Relaxed structures from a DFT study of Ti at the coincidence interface of Ir(111) with Si-terminated 3C-SiC(111)

They can include metastable forms and reference structures, such as a clean host or a free molecule. Learned potentials proposed many of the starting structures, and made any amorphous part.

A periodic cell (C36Ir71Si36Ti), relaxed in r2SCAN with the first 30 atoms held:
144
Lattice="8.1561 4.7089 0 -8.1561 4.7089 0 0 0 23.4848" pbc="T T T"
Si -2.705 1.571 20.454
Si -0.006 3.128 20.454
Si -2.704 4.687 20.454
Si 2.733 4.686 20.454
Si -5.423 6.28 20.454
Si 0.014 6.28 20.454
Si -2.725 7.837 20.454
Si 2.712 7.837 20.454
Si 0.015 9.395 20.454
C -1.805 3.129 20.968
C 3.632 3.129 20.968
C 0.914 7.838 20.968
C 0.914 1.559 21.086
C -4.524 4.698 21.055
C 0.914 4.698 21.055
C 6.351 4.698 21.055
C -1.805 6.268 21.086
C 3.632 6.268 21.086
Ir -0.452 0.756 23.014
Ir -4.537 3.143 23.014
Ir 0.901 3.143 23.014
Ir -5.864 5.487 23.014
Ir -3.17 5.465 23.014
Ir -0.427 5.487 23.014
Ir 2.267 5.465 23.014
Ir 5.011 5.487 23.014
Ir -1.818 7.852 23.014
Ir -1.805 3.129 23.057
Ir 3.632 3.129 23.057
Ir 0.914 7.838 23.057
Ir -3.171 2.335 1.744
Ir -0.433 2.341 1.749
Ir 2.265 2.334 1.747
Ir -7.25 4.712 1.748
Ir -4.522 4.696 1.684
Ir -1.812 4.71 1.745
Ir 0.911 4.701 1.684
Ir 3.626 4.71 1.744
Ir 6.346 4.695 1.685
Ir -0.452 7.044 1.745
Ir -3.154 7.051 1.746
Ir 2.283 7.05 1.745
Ir -1.801 1.557 3.937
Ir -5.882 3.92 3.936
Ir -0.442 3.916 3.936
Ir 2.267 3.912 3.937
Ir 4.99 3.916 3.95
Ir -4.524 6.265 3.937
Ir -0.448 8.625 3.937
Ir 0.913 1.56 3.983
Ir -3.165 3.912 3.95
Ir -1.805 6.268 3.969
Ir 0.916 6.269 3.95
Ir 3.632 6.269 3.966
Ir -0.451 0.783 6.176
Ir -4.521 3.132 6.162
Ir -1.816 3.136 6.18
Ir 0.925 3.13 6.177
Ir 3.644 3.138 6.179
Ir -5.885 5.476 6.176
Ir -3.174 5.5 6.165
Ir -0.452 5.469 6.164
Ir 2.271 5.484 6.163
Ir 4.995 5.483 6.163
Ir -1.785 7.839 6.165
Ir 0.916 7.826 6.179
Ir -0.425 2.331 8.417
Ir 2.251 2.335 8.418
Ir -3.171 2.351 8.39
Ir -7.237 4.724 8.416
Ir -4.527 4.706 8.383
Ir -1.794 4.699 8.398
Ir 0.913 4.693 8.383
Ir 3.642 4.704 8.389
Ir 6.36 4.702 8.383
Ir -3.17 7.047 8.399
Ir 2.273 7.045 8.389
Ir -0.448 7.064 8.399
Ir -1.868 1.548 10.586
Ir -5.838 3.865 10.585
Ir -0.394 3.856 10.59
Ir 5.02 3.867 10.604
Ir -3.134 3.965 10.605
Ir 2.295 3.978 10.586
Ir -4.6 6.254 10.591
Ir -1.803 6.271 10.601
Ir 0.859 6.27 10.605
Ir 3.634 6.269 10.609
Ir -0.417 8.697 10.589
Ti 0.915 1.561 10.779
Si -2.63 1.558 12.881
Si -5.468 3.2 12.881
Si -0.046 3.231 12.885
Si 5.409 3.197 12.886
Si -2.751 4.633 12.886
Si 2.685 4.631 12.881
Si -5.315 6.265 12.885
Si 0.086 6.267 12.886
Si -0.052 9.311 12.884
C 0.914 1.56 13.332
C -1.804 6.269 13.412
C 3.633 6.269 13.411
C -1.808 3.132 13.595
C 3.637 3.131 13.595
C -4.519 4.696 13.604
C 0.915 4.704 13.604
C 6.347 4.697 13.603
C 0.914 7.835 13.595
Si 0.914 1.56 15.363
Si -1.807 3.131 15.448
Si 3.636 3.13 15.448
Si -1.804 6.268 15.393
Si 3.633 6.269 15.391
Si 0.914 7.835 15.448
Si -4.521 4.698 15.455
Si 0.914 4.702 15.455
Si 6.349 4.697 15.454
C -0.886 1.562 16.036
C 1.816 3.117 16.036
C -6.345 4.708 16.036
C -0.905 4.705 16.049
C -3.608 6.271 16.049
C -0.901 7.829 16.049
C -3.619 3.119 16.05
C 4.532 4.706 16.05
C 1.83 6.271 16.05
Si -0.889 1.561 17.933
Si -3.619 3.122 17.939
Si 1.817 3.12 17.933
Si -6.342 4.706 17.933
Si -0.903 4.704 17.939
Si 4.534 4.704 17.939
Si -3.61 6.27 17.939
Si 1.827 6.27 17.939
Si -0.901 7.831 17.939
C -5.422 3.132 18.551
C 0.017 3.13 18.551
C -2.717 4.706 18.553
C 2.719 4.704 18.55
C -5.434 6.259 18.551
C 0.004 6.26 18.553
C 5.444 6.259 18.551
C -2.702 7.839 18.553
C 0.002 9.415 18.551

A periodic cell (C36Ir71Si36Ti), relaxed in r2SCAN with the first 30 atoms held:
144
Lattice="8.1561 4.7089 0 -8.1561 4.7089 0 0 0 23.4848" pbc="T T T"
Si -2.705 1.571 20.454
Si -0.006 3.128 20.454
Si -2.704 4.687 20.454
Si 2.733 4.686 20.454
Si -5.423 6.28 20.454
Si 0.014 6.28 20.454
Si -2.725 7.837 20.454
Si 2.712 7.837 20.454
Si 0.015 9.395 20.454
C -1.805 3.129 20.968
C 3.632 3.129 20.968
C 0.914 7.838 20.968
C 0.914 1.559 21.086
C -4.524 4.698 21.055
C 0.914 4.698 21.055
C 6.351 4.698 21.055
C -1.805 6.268 21.086
C 3.632 6.268 21.086
Ir -0.452 0.756 23.014
Ir -4.537 3.143 23.014
Ir 0.901 3.143 23.014
Ir -5.864 5.487 23.014
Ir -3.17 5.465 23.014
Ir -0.427 5.487 23.014
Ir 2.267 5.465 23.014
Ir 5.011 5.487 23.014
Ir -1.818 7.852 23.014
Ir -1.805 3.129 23.057
Ir 3.632 3.129 23.057
Ir 0.914 7.838 23.057
Ir -3.173 2.337 1.743
Ir -0.436 2.343 1.744
Ir 2.265 2.336 1.746
Ir -7.249 4.71 1.746
Ir -4.526 4.698 1.677
Ir 0.91 4.699 1.676
Ir 3.624 4.71 1.746
Ir 6.347 4.7 1.684
Ir -0.454 7.044 1.744
Ir -3.152 7.051 1.745
Ir -1.813 4.71 1.752
Ir 2.281 7.051 1.752
Ir -1.804 1.544 3.924
Ir -5.879 3.921 3.942
Ir -3.168 3.915 3.944
Ir -0.447 3.918 3.941
Ir 2.265 3.916 3.943
Ir 4.991 3.911 3.942
Ir -4.534 6.271 3.922
Ir 0.921 6.269 3.925
Ir -0.45 8.619 3.944
Ir 0.908 1.56 3.973
Ir -1.809 6.266 3.974
Ir 3.635 6.268 3.973
Ir -0.458 0.784 6.167
Ir -4.509 3.133 6.17
Ir -1.804 3.139 6.203
Ir 0.919 3.135 6.171
Ir 3.632 3.127 6.205
Ir -5.884 5.477 6.166
Ir -3.157 5.483 6.185
Ir -0.458 5.47 6.174
Ir 2.265 5.496 6.164
Ir 4.994 5.474 6.167
Ir -1.793 7.836 6.171
Ir 0.916 7.84 6.204
Ir 2.263 2.341 8.389
Ir -3.162 2.361 8.389
Ir -0.449 2.363 8.396
Ir -7.24 4.712 8.388
Ir -4.512 4.702 8.375
Ti -1.821 4.714 8.447
Ir 0.896 4.702 8.373
Ir 3.632 4.709 8.388
Ir 6.352 4.702 8.377
Ir -3.151 7.034 8.387
Ir -0.461 7.039 8.383
Ir 2.277 7.043 8.386
Ir -1.855 1.571 10.602
Ir 0.921 1.553 10.599
Ir -5.864 3.859 10.601
Ir -0.401 3.875 10.616
Ir 5.026 3.873 10.604
Ir -3.144 3.951 10.616
Ir 2.306 3.951 10.599
Ir -1.803 6.238 10.58
Ir -4.561 6.26 10.598
Ir 0.852 6.262 10.595
Ir 3.632 6.26 10.586
Ir -0.419 8.674 10.599
Si -2.635 1.561 12.887
Si -5.466 3.198 12.885
Si -0.036 3.19 12.904
Si 5.41 3.204 12.887
Si -2.741 4.647 12.891
Si 2.686 4.635 12.882
Si -5.349 6.269 12.881
Si 0.082 6.271 12.887
Si -0.033 9.342 12.884
C 0.915 1.56 13.408
C -1.801 6.28 13.421
C 3.632 6.271 13.41
C -1.808 3.132 13.597
C 3.633 3.132 13.589
C -4.52 4.701 13.593
C 0.912 4.7 13.593
C 6.352 4.705 13.599
C 0.916 7.84 13.59
Si 0.915 1.56 15.393
Si 3.633 3.131 15.446
Si -1.803 6.273 15.393
Si 3.632 6.27 15.391
Si 0.914 7.84 15.447
Si -1.806 3.132 15.453
Si -4.522 4.7 15.45
Si 0.913 4.7 15.452
Si 6.352 4.702 15.454
C -0.888 1.565 16.049
C -3.62 3.121 16.049
C 1.818 3.122 16.046
C -6.341 4.706 16.046
C -0.905 4.708 16.049
C 4.532 4.707 16.047
C -3.608 6.273 16.047
C 1.829 6.272 16.046
C -0.899 7.833 16.049
Si -0.891 1.562 17.939
Si -3.619 3.124 17.938
Si 1.819 3.123 17.938
Si -6.34 4.704 17.938
Si -0.903 4.705 17.939
Si 4.534 4.704 17.938
Si -3.611 6.271 17.937
Si 1.826 6.27 17.938
Si -0.9 7.833 17.939
C -5.421 3.131 18.553
C 0.018 3.132 18.553
C -8.153 4.707 18.553
C -2.717 4.707 18.553
C 2.72 4.707 18.552
C -5.433 6.26 18.553
C 0.004 6.261 18.553
C 5.442 6.26 18.553
C -2.702 7.84 18.553

A periodic cell (C36Ir71Si36Ti), relaxed in r2SCAN with the first 30 atoms held:
144
Lattice="8.1561 4.7089 0 -8.1561 4.7089 0 0 0 23.4848" pbc="T T T"
Si -2.705 1.571 20.454
Si -0.006 3.128 20.454
Si -2.704 4.687 20.454
Si 2.733 4.686 20.454
Si -5.423 6.28 20.454
Si 0.014 6.28 20.454
Si -2.725 7.837 20.454
Si 2.712 7.837 20.454
Si 0.015 9.395 20.454
C -1.805 3.129 20.968
C 3.632 3.129 20.968
C 0.914 7.838 20.968
C 0.914 1.559 21.086
C -4.524 4.698 21.055
C 0.914 4.698 21.055
C 6.351 4.698 21.055
C -1.805 6.268 21.086
C 3.632 6.268 21.086
Ir -0.452 0.756 23.014
Ir -4.537 3.143 23.014
Ir 0.901 3.143 23.014
Ir -5.864 5.487 23.014
Ir -3.17 5.465 23.014
Ir -0.427 5.487 23.014
Ir 2.267 5.465 23.014
Ir 5.011 5.487 23.014
Ir -1.818 7.852 23.014
Ir -1.805 3.129 23.057
Ir 3.632 3.129 23.057
Ir 0.914 7.838 23.057
Ir -3.171 2.335 1.75
Ir -0.435 2.343 1.744
Ir 2.266 2.337 1.743
Ir -4.526 4.697 1.677
Ir -1.811 4.709 1.743
Ir 0.911 4.697 1.685
Ir 3.624 4.709 1.743
Ir 6.349 4.697 1.677
Ir -0.451 7.043 1.743
Ir 2.283 7.05 1.744
Ir -7.249 4.71 1.75
Ir -3.154 7.05 1.751
Ir -1.798 1.557 3.942
Ir -5.879 3.913 3.941
Ir -3.165 3.919 3.942
Ir -0.443 3.918 3.945
Ir 2.269 3.915 3.946
Ir 4.991 3.921 3.941
Ir -4.527 6.266 3.942
Ir 0.915 6.264 3.946
Ir -0.451 8.619 3.942
Ir 0.913 1.551 3.954
Ir -1.812 6.273 3.954
Ir 3.639 6.272 3.953
Ir -0.448 0.783 6.162
Ir -4.511 3.128 6.162
Ir -1.799 3.134 6.207
Ir 0.924 3.141 6.178
Ir 3.629 3.133 6.207
Ir -5.888 5.476 6.163
Ir -3.167 5.495 6.163
Ir -0.438 5.473 6.179
Ir 2.259 5.485 6.179
Ir 4.989 5.48 6.162
Ir -1.796 7.838 6.162
Ir 0.916 7.834 6.207
Ir -3.173 2.344 8.386
Ir -0.431 2.356 8.384
Ir 2.256 2.362 8.384
Ir -7.236 4.711 8.385
Ir -4.522 4.7 8.372
Ir -1.778 4.71 8.383
Ir 3.619 4.706 8.385
Ir 6.353 4.7 8.368
Ir -3.155 7.047 8.385
Ir -0.44 7.039 8.386
Ir 2.271 7.03 8.384
Ti 0.916 4.701 8.476
Ir -1.866 1.552 10.597
Ir 0.914 1.58 10.583
Ir -5.855 3.88 10.598
Ir -0.436 3.874 10.619
Ir 2.306 3.944 10.62
Ir 5.033 3.865 10.596
Ir -3.145 3.957 10.597
Ir -4.566 6.264 10.597
Ir -1.786 6.26 10.583
Ir 0.876 6.282 10.621
Ir 3.617 6.258 10.583
Ir -0.421 8.684 10.596
Si -2.631 1.559 12.883
Si -5.464 3.197 12.881
Si -0.007 3.189 12.896
Si 5.406 3.198 12.884
Si -2.753 4.635 12.881
Si 2.681 4.656 12.897
Si -5.353 6.264 12.88
Si 0.067 6.251 12.896
Si -0.032 9.339 12.884
C 0.919 1.552 13.419
C -1.814 6.268 13.419
C 3.637 6.277 13.419
C -1.796 3.131 13.58
C 3.627 3.136 13.58
C -4.524 4.699 13.595
C 0.914 4.699 13.61
C 6.351 4.699 13.595
C 0.911 7.83 13.58
Si 0.915 1.556 15.393
Si -1.801 3.131 15.443
Si 3.629 3.132 15.443
Si -1.809 6.269 15.394
Si 3.635 6.271 15.394
Si 0.913 7.834 15.443
Si -4.524 4.699 15.45
Si 0.914 4.699 15.461
Si 6.351 4.699 15.451
C -0.89 1.562 16.046
C -3.616 3.122 16.046
C 1.818 3.119 16.049
C -6.343 4.701 16.046
C -0.906 4.706 16.049
C 4.532 4.705 16.046
C -3.612 6.273 16.045
C 1.83 6.271 16.049
C -0.901 7.829 16.046
Si -0.893 1.561 17.937
Si -3.618 3.123 17.937
Si 1.818 3.122 17.939
Si -6.341 4.701 17.937
Si -0.904 4.704 17.939
Si 4.534 4.703 17.937
Si -3.613 6.271 17.937
Si 1.827 6.27 17.939
Si -0.9 7.832 17.937
C -5.42 3.13 18.552
C 0.016 3.13 18.553
C -2.718 4.707 18.552
C 2.72 4.706 18.553
C -5.434 6.258 18.552
C 0.004 6.26 18.553
C 5.441 6.259 18.552
C -2.702 7.839 18.552
C 0.002 9.415 18.552

A periodic cell (C36Ir71Si36Ti), relaxed in r2SCAN with the first 30 atoms held:
144
Lattice="8.1561 4.7089 0 -8.1561 4.7089 0 0 0 23.4848" pbc="T T T"
Si -2.705 1.571 20.454
Si -0.006 3.128 20.454
Si -2.704 4.687 20.454
Si 2.733 4.686 20.454
Si -5.423 6.28 20.454
Si 0.014 6.28 20.454
Si -2.725 7.837 20.454
Si 2.712 7.837 20.454
Si 0.015 9.395 20.454
C -1.805 3.129 20.968
C 3.632 3.129 20.968
C 0.914 7.838 20.968
C 0.914 1.559 21.086
C -4.524 4.698 21.055
C 0.914 4.698 21.055
C 6.351 4.698 21.055
C -1.805 6.268 21.086
C 3.632 6.268 21.086
Ir -0.452 0.756 23.014
Ir -4.537 3.143 23.014
Ir 0.901 3.143 23.014
Ir -5.864 5.487 23.014
Ir -3.17 5.465 23.014
Ir -0.427 5.487 23.014
Ir 2.267 5.465 23.014
Ir 5.011 5.487 23.014
Ir -1.818 7.852 23.014
Ir -1.805 3.129 23.057
Ir 3.632 3.129 23.057
Ir 0.914 7.838 23.057
Ir -3.18 2.347 1.745
Ir 2.259 2.348 1.746
Ir -0.443 2.357 1.749
Ir -7.258 4.725 1.742
Ir -4.531 4.709 1.677
Ir -1.818 4.723 1.745
Ir 0.904 4.71 1.677
Ir 3.618 4.724 1.744
Ir 6.342 4.709 1.675
Ir -3.162 7.066 1.746
Ir -0.459 7.061 1.75
Ir 2.275 7.064 1.745
Ir -1.817 1.586 3.934
Ir -5.897 3.946 3.928
Ir -3.179 3.941 3.94
Ir -0.457 3.945 3.945
Ir 2.251 3.943 3.935
Ir 4.971 3.942 3.944
Ir -4.54 6.295 3.937
Ir 0.899 6.3 3.949
Ir -0.466 8.652 3.936
Ir 0.897 1.59 3.969
Ir -1.822 6.294 3.964
Ir 3.619 6.298 3.967
Ir -0.474 0.805 6.141
Ir -3.202 5.535 6.142
Ir 2.264 5.532 6.138
Ir -4.532 3.175 6.155
Ir -1.815 3.158 6.21
Ir 0.898 3.168 6.178
Ir 3.604 3.17 6.205
Ir -5.914 5.514 6.156
Ir -0.473 5.51 6.162
Ir 4.982 5.519 6.159
Ir -1.814 7.871 6.158
Ir 0.897 7.873 6.196
Ir -3.206 2.403 8.391
Ir 2.235 2.39 8.397
Ir 0.881 4.748 8.393
Ir -7.264 4.757 8.386
Ir -4.56 4.765 8.368
Ir -1.821 4.751 8.397
Ir 3.616 4.766 8.375
Ir 6.341 4.75 8.365
Ir -3.2 7.101 8.386
Ir -0.476 7.112 8.385
Ir 2.254 7.095 8.384
Ir -0.428 2.396 8.477
Ti -0.497 4.015 10.501
Ir -1.928 1.594 10.572
Ir -5.891 3.936 10.603
Ir 4.976 3.948 10.623
Ir -3.164 4.018 10.588
Ir 2.301 4.012 10.566
Ir -4.633 6.306 10.604
Ir 0.811 6.329 10.583
Ir 3.58 6.343 10.583
Ir -1.852 6.362 10.57
Ir -0.438 8.741 10.594
Ir 0.737 1.819 10.926
Si -5.441 3.151 12.869
Si 5.428 3.164 12.875
Si -2.714 4.597 12.876
Si 2.726 4.587 12.863
Si -5.299 6.203 12.9
Si 0.094 6.216 12.875
Si 5.54 6.212 12.87
Si -0.002 9.268 12.893
Si 0.081 3.006 13.016
C -1.784 6.23 13.421
C 3.658 6.223 13.419
C 0.995 1.427 13.499
C -1.743 3.076 13.56
C 3.656 3.085 13.592
C -4.478 4.638 13.602
C 0.931 4.619 13.562
C 6.38 4.659 13.598
C 0.941 7.77 13.592
Si 0.953 1.496 15.443
Si -1.773 3.095 15.442
Si 3.655 3.095 15.447
Si 0.929 4.655 15.445
Si -1.788 6.24 15.391
Si 3.654 6.231 15.385
Si 0.934 7.792 15.448
Si -4.494 4.657 15.456
Si 6.372 4.663 15.452
C -3.589 3.081 16.041
C -0.886 4.674 16.042
C 4.552 4.672 16.048
C -3.591 6.238 16.049
C 1.847 6.226 16.04
C -0.881 7.797 16.049
C -0.865 1.527 16.05
C 1.837 3.083 16.051
C -6.311 4.65 16.065
Si -0.881 1.54 17.943
Si -3.602 3.099 17.936
Si 1.831 3.103 17.943
Si -6.324 4.674 17.95
Si -0.892 4.684 17.937
Si 4.546 4.682 17.938
Si -3.599 6.25 17.939
Si 1.837 6.243 17.935
Si -0.889 7.811 17.939
C 0.027 3.113 18.552
C -2.706 4.687 18.55
C 2.732 4.687 18.552
C -5.423 6.24 18.553
C 0.015 6.241 18.551
C 5.453 6.24 18.553
C -2.692 7.821 18.552
C 2.75 7.814 18.552
C 0.014 9.396 18.553

A slab (C36Ir71Si36Ti, net moment 8.7 μB), relaxed in r2SCAN with the first 30 atoms held:
144
Lattice="8.1561 4.7089 0 -8.1561 4.7089 0 0 0 34.1" pbc="T T F"
Si -2.704 1.57 14.015
Si -0.006 3.127 14.015
Si -2.704 4.686 14.015
Si 2.734 4.686 14.015
Si -5.423 6.279 14.015
Si 0.014 6.279 14.015
Si -2.725 7.836 14.015
Si 2.713 7.836 14.015
Si 0.015 9.395 14.015
C -1.805 3.128 14.529
C 3.633 3.128 14.529
C 0.914 7.837 14.529
C 0.914 1.558 14.646
C -4.523 4.697 14.616
C 0.914 4.697 14.616
C 6.351 4.697 14.616
C -1.805 6.267 14.646
C 3.633 6.267 14.646
Ir -0.451 0.755 16.574
Ir -4.536 3.142 16.574
Ir -1.805 3.128 16.617
Ir 0.901 3.142 16.574
Ir 3.633 3.128 16.617
Ir -5.864 5.487 16.574
Ir -3.17 5.464 16.574
Ir -0.426 5.486 16.574
Ir 2.267 5.464 16.574
Ir 5.011 5.486 16.574
Ir 0.914 7.837 16.617
Ir -1.818 7.851 16.574
Si 0.009 3.128 6.496
Si -2.711 4.698 6.496
Si 2.726 4.698 6.496
Si -5.43 6.267 6.496
Si 0.007 6.267 6.496
Si 5.445 6.267 6.496
Si -2.71 7.837 6.496
Si 2.727 7.837 6.496
Si 0.008 9.407 6.496
C 0.914 1.558 7.087
C -1.804 3.128 7.083
C 3.633 3.128 7.083
C -4.523 4.698 7.087
C 0.914 4.698 7.087
C 6.352 4.698 7.087
C -1.805 6.267 7.087
C 3.633 6.267 7.087
C 0.914 7.837 7.083
Si 0.914 1.558 8.994
Si -1.805 3.128 8.99
Si 3.633 3.128 8.99
Si -4.523 4.698 8.994
Si 0.914 4.698 8.994
Si 6.352 4.698 8.994
Si -1.805 6.267 8.994
Si 3.633 6.267 8.994
Si 0.914 7.837 8.99
C -0.9 1.561 9.598
C -3.614 3.128 9.598
C 1.823 3.128 9.598
C -6.337 4.695 9.598
C -0.899 4.695 9.598
C 4.538 4.695 9.598
C -3.619 6.269 9.598
C 1.819 6.269 9.598
C -0.896 7.837 9.598
Si -0.899 1.56 11.5
Si -3.615 3.128 11.499
Si 1.823 3.128 11.5
Si -6.336 4.696 11.5
Si -0.899 4.696 11.5
Si 4.538 4.696 11.5
Si -3.618 6.269 11.5
Si 1.819 6.269 11.5
Si -0.896 7.837 11.5
C 0.018 3.127 12.105
C -8.152 4.707 12.104
C -2.715 4.707 12.104
C 2.723 4.707 12.104
C -5.436 6.259 12.104
C 0.002 6.259 12.104
C 5.439 6.259 12.104
C -2.701 7.836 12.104
C 2.737 7.835 12.105
Ir -4.527 4.696 18.723
Ir 0.91 4.696 18.723
Ir 6.348 4.701 18.729
Ir -3.177 2.336 18.787
Ir -0.433 2.341 18.788
Ir 2.265 2.333 18.795
Ir -7.249 4.71 18.791
Ir -1.812 4.711 18.795
Ir 3.626 4.711 18.791
Ir -3.152 7.048 18.788
Ir -0.457 7.043 18.787
Ir 2.282 7.047 18.796
Ir -1.806 1.545 20.965
Ir 0.91 1.56 21.021
Ir -5.88 3.915 20.987
Ir -3.163 3.915 20.987
Ir -0.447 3.915 20.986
Ir 2.27 3.915 20.987
Ir 4.993 3.911 20.986
Ir -4.532 6.27 20.97
Ir -1.806 6.266 21.02
Ir 0.919 6.27 20.97
Ir 3.635 6.269 21.022
Ir -0.447 8.62 20.987
Ir -0.448 0.777 23.227
Ir -4.513 3.135 23.229
Ir -1.805 3.137 23.229
Ir 0.906 3.135 23.228
Ir 3.632 3.129 23.232
Ir -5.884 5.482 23.228
Ir -3.161 5.483 23.225
Ir -0.453 5.48 23.225
Ir 2.271 5.485 23.228
Ir 4.991 5.483 23.228
Ir -1.803 7.829 23.228
Ir 0.913 7.838 23.232
Ir 2.271 2.347 25.424
Ir -3.148 2.37 25.435
Ir -0.461 2.371 25.437
Ir -7.243 4.7 25.423
Ir -4.495 4.702 25.431
Ir 0.886 4.701 25.431
Ir 3.632 4.699 25.423
Ir 6.352 4.697 25.421
Ir -3.151 7.028 25.437
Ir -0.459 7.029 25.435
Ir 2.275 7.055 25.427
Ti -1.804 4.698 25.503
Ir 0.921 1.549 27.588
Ir -1.807 1.57 27.597
Ir -5.893 3.915 27.588
Ir -3.146 3.926 27.613
Ir -0.464 3.926 27.611
Ir 2.285 3.917 27.588
Ir 4.986 3.926 27.587
Ir -4.516 6.263 27.596
Ir -1.805 6.25 27.614
Ir 0.903 6.263 27.598
Ir 3.627 6.26 27.589
Ir -0.439 8.634 27.588

A slab (C36Ir71Si36Ti, net moment 8.7 μB), relaxed in r2SCAN with the first 30 atoms held:
144
Lattice="8.1561 4.7089 0 -8.1561 4.7089 0 0 0 34.1" pbc="T T F"
Si -2.704 1.57 14.015
Si -0.006 3.127 14.015
Si -2.704 4.686 14.015
Si 2.734 4.686 14.015
Si -5.423 6.279 14.015
Si 0.014 6.279 14.015
Si -2.725 7.836 14.015
Si 2.713 7.836 14.015
Si 0.015 9.395 14.015
C -1.805 3.128 14.529
C 3.633 3.128 14.529
C 0.914 7.837 14.529
C 0.914 1.558 14.646
C -4.523 4.697 14.616
C 0.914 4.697 14.616
C 6.351 4.697 14.616
C -1.805 6.267 14.646
C 3.633 6.267 14.646
Ir -0.451 0.755 16.574
Ir -4.536 3.142 16.574
Ir -1.805 3.128 16.617
Ir 0.901 3.142 16.574
Ir 3.633 3.128 16.617
Ir -5.864 5.487 16.574
Ir -3.17 5.464 16.574
Ir -0.426 5.486 16.574
Ir 2.267 5.464 16.574
Ir 5.011 5.486 16.574
Ir 0.914 7.837 16.617
Ir -1.818 7.851 16.574
Si 0.008 3.128 6.496
Si -2.711 4.698 6.496
Si 2.726 4.698 6.496
Si -5.43 6.267 6.496
Si 0.007 6.267 6.496
Si 5.445 6.267 6.496
Si -2.71 7.837 6.496
Si 2.727 7.837 6.496
Si 0.007 9.407 6.496
C 0.914 1.558 7.087
C -1.805 3.128 7.083
C 3.633 3.128 7.083
C -4.523 4.698 7.087
C 0.914 4.698 7.087
C 6.351 4.698 7.087
C -1.805 6.267 7.087
C 3.633 6.267 7.087
C 0.914 7.837 7.083
Si 0.914 1.558 8.994
Si -1.805 3.128 8.99
Si 3.633 3.128 8.99
Si -4.523 4.698 8.994
Si 0.914 4.698 8.994
Si 6.351 4.698 8.994
Si -1.805 6.267 8.994
Si 3.633 6.267 8.994
Si 0.914 7.837 8.99
C -0.9 1.561 9.598
C -3.614 3.128 9.598
C 1.823 3.128 9.598
C -6.337 4.695 9.598
C -0.9 4.695 9.598
C 4.538 4.695 9.598
C -3.619 6.27 9.598
C 1.819 6.269 9.598
C -0.896 7.837 9.598
Si -0.9 1.56 11.5
Si -3.615 3.128 11.5
Si 1.822 3.128 11.5
Si -6.337 4.696 11.5
Si -0.899 4.696 11.5
Si 4.538 4.696 11.5
Si -3.619 6.269 11.499
Si 1.819 6.269 11.5
Si -0.897 7.837 11.5
C 0.018 3.127 12.104
C -8.153 4.707 12.104
C -2.715 4.707 12.104
C 2.722 4.707 12.105
C -5.436 6.259 12.104
C 0.001 6.259 12.104
C 5.439 6.259 12.104
C -2.701 7.836 12.104
C 2.737 7.836 12.104
Ir -4.523 4.694 18.731
Ir 0.911 4.7 18.731
Ir 6.344 4.694 18.731
Ir -3.173 2.333 18.789
Ir -0.432 2.337 18.79
Ir 2.261 2.332 18.789
Ir -7.249 4.712 18.79
Ir -1.81 4.709 18.79
Ir 3.625 4.709 18.79
Ir -3.154 7.046 18.79
Ir -0.456 7.043 18.789
Ir 2.284 7.048 18.79
Ir -1.803 1.557 20.983
Ir 0.914 1.558 21.029
Ir -5.881 3.916 20.983
Ir -3.166 3.913 20.986
Ir -0.441 3.912 20.983
Ir 2.27 3.912 20.983
Ir 4.993 3.914 20.985
Ir -4.527 6.265 20.983
Ir -1.805 6.266 21.013
Ir 0.913 6.266 20.986
Ir 3.632 6.267 21.013
Ir -0.446 8.625 20.984
Ir -0.446 0.776 23.232
Ir -4.531 3.13 23.223
Ir -1.816 3.135 23.2
Ir 0.917 3.126 23.233
Ir 3.645 3.135 23.2
Ir -5.885 5.482 23.233
Ir -3.171 5.492 23.223
Ir -0.449 5.472 23.223
Ir 2.276 5.475 23.223
Ir 4.998 5.49 23.223
Ir -1.792 7.838 23.224
Ir 0.914 7.824 23.2
Ir -3.162 2.354 25.421
Ir -4.529 4.701 25.438
Ir -1.813 4.691 25.421
Ir 0.914 4.691 25.438
Ir 3.64 4.692 25.421
Ir 6.358 4.701 25.438
Ir -0.434 7.049 25.421
Ir 2.264 7.048 25.421
Ir -3.166 7.062 25.421
Ir -0.423 2.332 25.481
Ir 2.254 2.332 25.478
Ir -7.241 4.722 25.481
Ir -1.813 1.538 27.597
Ir -5.856 3.915 27.597
Ir -3.152 3.909 27.605
Ir -0.429 3.934 27.598
Ir 2.263 3.932 27.597
Ir 4.984 3.908 27.604
Ir -4.514 6.248 27.598
Ir -1.802 6.269 27.61
Ir 0.914 6.279 27.605
Ir 3.636 6.27 27.61
Ir -0.467 8.627 27.597
Ti 0.918 1.561 27.689
